Simulation summary

| Compound | Symmetry | Case | Theory | Result |
|---|---|---|---|---|
| monoclinic Mg<sub>3</sub>SeS<sub>2</sub> | Cc | at 600 K | r2SCAN | κ<sub>L</sub> along a 6.5 W/mK; b-axis lattice thermal conductivity 5.6 W/mK; κ<sub>lat</sub> (c axis) 6.6 W/mK |
| triclinic W<sub>2</sub>NiLi<sub>2</sub>O<sub>8</sub> | P-1 | at 600 K | r2SCAN+U | κ<sub>L</sub> along a 3.0 W/mK; b-axis lattice thermal conductivity 2.8 W/mK; κ<sub>lat</sub> (c axis) 2.8 W/mK |
| delafossite CuScO2 | R-3m | at 600 K | r2SCAN | phonon thermal conductivity 9.7 W/mK; lattice thermal conductivity κ<sub>l</sub> in the absence of isotopic disorder 9.7 W/mK; lattice thermal conductivity at a grain size of 100 nm 6.7 W/mK; lattice heat diffusivity 3.2 mm²/s; volumetric heat capacity at constant volume 3.04 MJ/(m³ K); heat-capacity-weighted anharmonic linewidth-to-frequency ratio in percent 4.4 |
| murdochite-type Ni6MnO8 | Fm-3m | at 600 K | r2SCAN+U | phonon thermal conductivity 7.5 W/mK; lattice thermal conductivity κ<sub>l</sub> in the absence of isotopic disorder 7.6 W/mK; lattice thermal conductivity at a grain size of 100 nm 4.6 W/mK; lattice heat diffusivity 1.9 mm²/s; volumetric heat capacity at constant volume 4.01 MJ/(m³ K); heat-capacity-weighted anharmonic linewidth-to-frequency ratio in percent 3.8 |
| Ca5MnSe6 | C2/m | at 300 K | r2SCAN+rVV10 | κ<sub>L</sub> along a 4.5 W/mK; b-axis lattice thermal conductivity 4.2 W/mK; κ<sub>lat</sub> (c axis) 4.6 W/mK |
| monoclinic CaMn<sub>3</sub>O<sub>13</sub>P<sub>3</sub> | P2<sub>1</sub>/m | at 300 K | r2SCAN+U | κ<sub>L</sub> along a 1.3 W/mK; b-axis lattice thermal conductivity 3.2 W/mK; κ<sub>lat</sub> (c axis) 1.5 W/mK |
| triclinic In<sub>2</sub>O<sub>5</sub>P | P-1 | at 600 K | r2SCAN | phonon thermal conductivity 2.1 W/mK; lattice thermal conductivity κ<sub>l</sub> in the absence of isotopic disorder 2.1 W/mK; lattice thermal conductivity at a grain size of 100 nm 1.7 W/mK; lattice heat diffusivity 0.70 mm²/s; volumetric heat capacity at constant volume 2.94 MJ/(m³ K); heat-capacity-weighted anharmonic linewidth-to-frequency ratio in percent 4.5 |
| orthorhombic GaBiCaB<sub>2</sub>O<sub>7</sub> | Cmm2 | at 600 K | r2SCAN | κ<sub>L</sub> along a 1.4 W/mK; b-axis lattice thermal conductivity 1.5 W/mK; κ<sub>lat</sub> (c axis) 1.5 W/mK |
| orthorhombic YbLaS<sub>3</sub> | Pnma | at 300 K | r2SCAN | phonon thermal conductivity 1.5 W/mK; lattice thermal conductivity κ<sub>l</sub> in the absence of isotopic disorder 1.5 W/mK; lattice thermal conductivity at a grain size of 100 nm 1.2 W/mK; lattice heat diffusivity 0.94 mm²/s; volumetric heat capacity at constant volume 1.58 MJ/(m³ K); heat-capacity-weighted anharmonic linewidth-to-frequency ratio in percent 2.5 |
| orthorhombic rubidium disulfide | Immm | at 300 K | r2SCAN+rVV10 | phonon thermal conductivity 2.3 W/mK; lattice thermal conductivity κ<sub>l</sub> in the absence of isotopic disorder 2.3 W/mK; lattice thermal conductivity at a grain size of 100 nm 1.7 W/mK; lattice heat diffusivity 2.2 mm²/s; volumetric heat capacity at constant volume 1.08 MJ/(m³ K); heat-capacity-weighted anharmonic linewidth-to-frequency ratio in percent 7.3 |
| stannite Cu2ZnSiTe4 | I-42m | at 300 K | r2SCAN+rVV10 | κ<sub>L</sub> along a 10 W/mK; b-axis lattice thermal conductivity 10 W/mK; κ<sub>lat</sub> (c axis) 8.1 W/mK |
| orthorhombic ZnTm<sub>2</sub>BaO<sub>5</sub> | Pnma | at 600 K | r2SCAN | phonon thermal conductivity 2.5 W/mK; lattice thermal conductivity κ<sub>l</sub> in the absence of isotopic disorder 2.5 W/mK; lattice thermal conductivity at a grain size of 100 nm 2.1 W/mK; lattice heat diffusivity 0.85 mm²/s; volumetric heat capacity at constant volume 2.97 MJ/(m³ K); heat-capacity-weighted anharmonic linewidth-to-frequency ratio in percent 6.2 |